compound & system & theory & remark & result \\
\hline
Ge-I & substitutional S atom, at the measured lattice, charge 0, C3v symmetry, local vibrational mode: the only one, 2-fold degenerate & r²SCAN & the structure may be metastable in r2SCAN; may depend on the cell's size and k-points & harmonic wavenumber ν̃ 301 cm^-1 \\
AlN(0001) with 0.75 ML NH2 and 0.25 ML NH3 on the top-layer Al atoms & band of the Al-N stretch of NH3 bonded to Al (mixed with the motion of the slab's own bonds; wag of NH2 bonded to Al; 5 modes per cell), 1.0 nm² cell & r²SCAN+rVV10 & the slab has an unscreened polarization field & intensity-weighted band centre (harmonic) 582 cm^-1; harmonic wavenumber after deuteration (H → D) 498 cm^-1 \\
adsorbate-free Mo(110) & band of the rock of CH3 bonded to C (mixed with the C-C stretch of CH3 bonded to C; the 3rd highest in wavenumber of 3 such; 2 modes per cell) at the reacting site after the step AlMe2(OiPr) → AlMe(OiPr)* + Me*, 1.1 nm² cell & GGA-PBEsol & such values missed their lab check in r2SCAN+rVV10; the product may have lower forms & intensity-weighted band centre (harmonic) 875 cm^-1 \\
wurtzite GaN & defect pair of B substituting for Ga and B substituting for Ga, charge +1, C1 symmetry, local vibrational mode: the 2nd highest of 13 found about its light atoms & PBEsol at r²SCAN's lattice & further local modes may be missing & harmonic wavenumber ν̃ 929 cm^-1 \\
bare Ru(0001) & band of the antisymmetric C-H stretch of CH3 bonded to three Ru (one mode per cell) at the reacting site after the step AlMe2(OiPr) → AlMe(OiPr)* + Me*, 1.0 nm² cell & r²SCAN+rVV10 & such values missed their lab check in r2SCAN+rVV10; the product may have lower forms & band position (harmonic approximation) 2871 cm^-1; Morse-estimated fundamental ν01 2729 cm^-1; harmonic wavenumber after deuteration (H → D) 2120 cm^-1 \\
hydroxylated m-ZrO2(-111) with 4.5 bridging OH/nm² & loss peak (mostly the O-H stretch of hydrogen-bonded OH bonded to two Zr) in the infrared difference spectrum (after less before, reacting groups only, field normal to the surface, 20 cm-1 line width) of the step O-H* + O-HfCl3* → (O)2HfCl2* + HCl (earlier: HfCl4 binds at O-H and loses Cl as HCl), 1.3 nm² cell & r²SCAN+rVV10 & such values missed their lab check in r2SCAN+rVV10; the product may have lower forms & band position (harmonic approximation) 3635 cm^-1 \\
InGaZnO4 (amorphous, surface OH: 6.9 nm⁻²) & band of the Hf-Cl stretch of Cl bonded to Hf (the higher in wavenumber of 2 such; one mode per cell) at the reacting site before the step O-H* + O-HfCl3* → (O)2HfCl2* + HCl (earlier: HfCl4 binds at O-H and loses Cl as HCl), 1.2 nm² cell & r²SCAN+rVV10 & such values missed their lab check in r2SCAN+rVV10; one small patch, and a learned potential made the glass & band position (harmonic approximation) 386 cm^-1; harmonic wavenumber after deuteration (H → D) 386 cm^-1 \\
otherwise hydrogen-covered silicon (110) face & band of the bend of SiH bonded to Ge and two Si (2 modes per cell) at the reacting site after the step AsH3(g) → AsH2* + H* (at two bonded surface atoms (bare Ge and bare Ge)), 1.3 nm² cell & r²SCAN+rVV10 & the product may have lower forms & intensity-weighted band centre (harmonic) 631 cm^-1; harmonic wavenumber after deuteration (H → D) 475 cm^-1 \\